DFT results

PET-OMat-S (machine-learned potential) predicts that AgInSn2 (P-6m2) (-3% uniaxial strain along [11-20], other dimensions held) has a strain energy Es of 4.054 meV atom⁻¹ and a uniaxial stress (tension positive) of -1.648 GPa. non-SCC DFTB (tight binding) predicts that alpha-quartz SiO2 (biaxially strained by -1.5% in the (0001) plane) has a strain energy Es of 1.357 meV atom⁻¹ and an average in-plane stress (tensile positive) of -1.218 GPa. DFT-PBEsol predicts that Ba2SnTiO6 (Amm2) ((001) biaxial strain, ε∥ = +1%, ε⊥ = 0) has a strain energy Es of 2.750 meV atom⁻¹ and an average in-plane stress (tensile positive) of 3.438 GPa. PET-OMat-S (machine-learned potential) gives MoCo2B4 (Immm) (-2% uniaxial strain along [001]) a strain energy Es of 5.657 meV atom⁻¹ and a uniaxial stress (tension positive) of -11.17 GPa. DFT-PBEsol gives w-BN (uniaxial [0001] strain of +1%) a strain energy Es of 1.768 meV atom⁻¹ and a uniaxial stress (tension positive) of 10.09 GPa. PET-OMAD-S (machine-learned potential) gives rutile GeO2 (biaxially strained by -1.5% in the (001) plane) a strain energy Es of 5.071 meV atom⁻¹ and an average in-plane stress (tensile positive) of -5.951 GPa. PET-OMat-S (machine-learned potential) predicts that VNbCN (P3m1) ((0001) biaxial strain, ε∥ = +3%, ε⊥ = 0) has a strain energy Es of 35.21 meV atom⁻¹ and an average in-plane stress (tensile positive) of 17.55 GPa. GFN1-xTB (tight binding) predicts that MoSeS (P-3m1) (uniaxial [11-20] strain of -1%) (remark: doubtful: it relaxed to a cell whose proportions differ from the given one's by over 8%) has a strain energy Es of 0.776 meV atom⁻¹ and a uniaxial stress (tension positive) of -1.315 GPa. PET-OMAD-S (machine-learned potential) gives PdPtCo2O4 (C2/m) (biaxially strained by +3% in the (100) plane) a strain energy Es of 22.64 meV atom⁻¹ and an average in-plane stress (tensile positive) of 11.27 GPa. DFT-r2SCAN gives NbRhCoAg (Pmmm) (+3% biaxial strain in the (001) plane) (remark: doubtful) a strain energy Es of 23.92 meV atom⁻¹. MACE-MPA-0 (machine-learned potential) predicts that stannite-type Cu2ZnGeSe4 (biaxially strained by +1% in the (001) plane) has a strain energy Es of 0.908 meV atom⁻¹ and an average in-plane stress (tensile positive) of 0.638 GPa. PET-MAD-S 1.6+D3(BJ) (machine-learned potential) gives Ga3AlN4 (P-43m) (+1.6% biaxial strain in the (001) plane, other dimensions held) a strain energy Es of 7.547 meV atom⁻¹ and an average in-plane stress (tensile positive) of 6.614 GPa. MACE-MPA-0 (machine-learned potential) gives FePI (Pmn2_1) (uniaxial [010] strain of -2%) (remark: doubtful: it relaxed to a cell whose proportions differ from the given one's by over 8%) a strain energy Es of 1.835 meV atom⁻¹ and a uniaxial stress (tension positive) of -1.500 GPa. revPBE gives a nanosheet of InAsS4 (ε_biax = +2% in plane) a strain energy Es of 7.003 meV atom⁻¹ and an avg. in-plane σ2D (tension > 0) of 1.388 N/m. GFN1-xTB (tight binding) gives Ti4CN3 (P4/mmm) (uniaxial [001] strain of +2%) a strain energy Es of 3.727 meV atom⁻¹ and a uniaxial stress (tension positive) of 5.716 GPa. EAM (force field) gives Fe2Co3Ag3 (P4mm) (uniaxial [100] strain of +1.2%) a strain energy Es of 0.591 meV atom⁻¹ and a uniaxial stress (tension positive) of 1.163 GPa.